When missing oxygen atom in a low-density amorphous InGaZnO$_{4}$ network of 5.24 g/cm³ (168-atom supercell, sample 2) is calculated with HISS + transition-state theory with r²SCAN prefactors (remark: a learned potential made the glass; not checked against measurements), the effective activation energy of defect diffusion, charge state +2, 100 to 400 °C is 1.57 eV and the log10 D$_{0}$ (cm²/s), q = +2, 100–400 °C is -2.1.
When the gas-phase reaction HfCl3(acac) → HfCl2(acac) + Cl (acac: acetylacetonato) is calculated with a collision-limit estimate on ωB97M-V//PBE0-D3(BJ) (remark: not checked against measurements), the log10 of the upper limit to the high-pressure-limit rate constant (s⁻¹) at 200 °C is -31.3, the log10 of the upper limit to the high-pressure-limit rate constant (s⁻¹) at 300 °C is -23.0 and the log10 of the upper limit to the high-pressure-limit rate constant (s⁻¹) at 400 °C is -17.1.
We ran r²SCAN+rVV10//rev-vdW-DF2 on Ru(tmm)(CO)3 adsorbed on Ru(0001) precovered with 1.9 tmm per nm² (1.59 nm² cell, tmm: trimethylenemethane) (remark: the same calculation in rev-vdW-DF2 missed its lab check on clean surfaces; an adsorbed state may be short-lived) and found that its adsorption energy difference from the bare surface (positive if weaker) is 0.20 eV.
When polar orthorhombic (Pca21) ZrO2 with Gd on 6.25% of the cation sites and compensating vacancies on 1.56% of the O sites ((111) film at 0% biaxial strain, one quasi-random Zr30Gd2O63 cell, uniform polarization reversal with oxygen crossing the cation planes, through Pbcm) is calculated with r²SCAN+rVV10 (remark: this method missed its lab check; real films switch at far lower fields), the intrinsic switching field from the maximum slope of the energy path, forward is 15.3 MV/cm and the intrinsic coercive field from max. dE/dP along the path, backward switching is 14.1 MV/cm.
When gaseous SnMe2F (name: fluorodimethyltin) is calculated with ωB97M-V without VV10//ωB97X-D3(BJ), the permanent dipole moment (PDM) is 3.14 D.
When the etch step (*Si)2(*SiH)Si(CH3) + HCl(g) → (*Si)2SiCl(CH3) + *SiH2 (HCl breaking the Si-Si dimer bond) on Si(100)-(2×1), with one H on each dimer atom (1.18 nm² cell) is calculated with HSE06-D3(BJ)//r²SCAN+rVV10 (remark: not checked against measurements), the ΔE$_{ads}$ prior to reaction (< 0 when bound) is -0.18 eV and the reaction energy from separated reactants to product is -0.68 eV.
When a regular Si-O bond near the interface of SiO2 on the polar faces of GaN (1.3 Å into the amorphous SiO2 from interface 1, the Ga face, (0001), of GaN against SiO2, total charge 0, reaction: among the atoms of Si-O + H2, a step that breaks Ga-O and H-H and forms Ga-H and O-H) is calculated with r²SCAN+rVV10 (remark: one path at one site in one model; a more direct path may be much lower; not checked against measurements), the ΔE$_{TS}$ vs. neutral site + H$_{2}$(g) is 2.52 eV.
We ran r²SCAN ΔSCF on r²SCAN+rVV10 geometries on a surface N atom (bonded to 3 H and Si; donating an H bond to I, donating an H bond to N; level with the adsorbate-free surface's top heavy atom) beside reacted HI (split into I (with no bond to the surface) and H (on N)) on NH$_{2}$/NH-terminated β-Si$_{3}$N$_{4}$(0001) with 6.0 NH$_{2}$ nm⁻² and 6.0 NH nm⁻² (areal coverage of 0.67 per square nanometer) (remark: its lab check passed, but had no case like this; other products may be lower) and found that its N 1s core-electron binding energy (CEBE) from the adsorbate-free substrate's vacuum level on a scale anchored to one measured line is 404.00 eV, its N 1s core-level shift with respect to the substrate line is 3.58 eV, its initial-state part of BE(N 1s) − BE(substrate N 1s) is 2.73 eV and its ΔBE_final(N 1s) vs. substrate peak is 0.85 eV.
We ran rev-vdW-DF2//r²SCAN+rVV10 on the removal of one surface atom as CF2(g) on initially clean diamond(100)-(2×1) with symmetric dimers after adsorption of 4.0 F atoms per nm² (1.01 nm² slab cell) (remark: not checked against measurements; an upper bound; its electronic state is in doubt; r2SCAN+rVV10's magnetism here may be an artefact) and found that its minimum removal energy over the sites sampled, any ligands coming from the surface is 8.34 eV.
When a Zn atom (bonded to 4 O; 3.73 Å from the defect) at an O vacancy (charge +2; the missing O was bonded to 4 Zn; nearest metals Zn at 2.3 Å, Zn at 2.7 Å, Zn at 2.8 Å, Zn at 3.4 Å and Zn at 3.7 Å) in amorphous oxide of Ga and Zn in the atomic ratio 1:5 is calculated with r²SCAN (remark: not checked against measurements; a learned potential made the glass; without the cell's charged background, about 0.2 eV higher per unit of positive charge; with the core hole its sign may differ), the Zn 1s binding energy shift in the initial-state approximation, relative to the Zn mean in the pristine film is -0.14 eV and the Zn 1s binding energy shift in the initial-state approximation, relative to the same atom without the defect is -0.10 eV.
We ran r²SCAN+rVV10//rev-vdW-DF2 on the reaction Mo(CH2CHCH2)Cp(CO)2(g) + 3 CH3CH2OH(g) → Mo(s) + 8/3 CH3CHCH2(g) + 3 CH3CHO(g) + 2 CO(g) (remark: this method missed its lab check, putting depositions too far uphill) and found that its reaction energy (electronic) is 3.57 eV, its reaction Gibbs energy at 200 °C with all gaseous species at partial pressures of 1 bar is 0.06 eV, its reaction Gibbs energy at 300 °C with all gaseous species at partial pressures of 1 bar is -0.58 eV and its reaction Gibbs energy at 400 °C with all gaseous species at partial pressures of 1 bar is -1.21 eV.
When a C atom (bonded to 2 H and 2 C; C-C 1.51 to 1.52 Å) of intact adsorbed BuSH on clean Rh(111) (areal coverage of 1.01 per square nanometer) is calculated with r²SCAN ΔSCF on r²SCAN+rVV10 geometries (remark: its lab check passed, but had no case like this; at best metastable, as a reacted form is lower), the E$_{B}$(C 1s) (E$_{F}$ = 0, calibrated to one experimental line) is 284.76 eV.
We ran DD-PBE0 on N_O in amorphous In-Ga-Zn-O (In:Ga:Zn = 1:1:2) (E$_{F}$ = E$_{C}$, with ½N$_{2}$ and ½O$_{2}$ as reference states) (remark: a learned potential made the glass; not checked against measurements, and a related check on crystals missed; a single hole may be bound too weakly) and found that its standard deviation of the formation energy over sites, charge state 0 is 0.20 eV.
We ran PW6B95-D3(BJ)//ωB97X-D3(BJ) on the reactant complex of the gas-phase reaction HfCpCl3 + Si(OH)3(Si(OH)3) → Hf(Si(OH)3)CpCl2 + SiCl(OH)3 (singlet; second reactant: a molecular model of an oxygen vacancy, which is an Si-Si bond; surface modeled: silica) (remark: not checked against measurements) and found that its enthalpy minus the summed enthalpies of the isolated reactants, all at 298 K is -111.1 kJ mol⁻¹.
We ran HSE06 on r²SCAN geometries on a Ga atom (bonded to 4 O at 1.83 to 1.87 Å) in amorphous oxide with a metal composition of In:Ga:Zn = 1:3:6 (defect-free, melt-quenched sample 2) (remark: such values missed their lab check; a learned potential made the glass) and found that its gallium-71 quadrupolar coupling C_Q is 15.0 MHz.
We ran r²SCAN+rVV10 on wurtzite Al0.67Sc0.33N with Lu on 2.08% of the cation sites (stress-free, one quasi-random Al31Sc16LuN48 cell, lowest unconstrained path found for polarization reversal in 48 formula units) (remark: not checked against measurements) and found that its ferroelectric switching energy barrier is 64.8 meV per formula unit.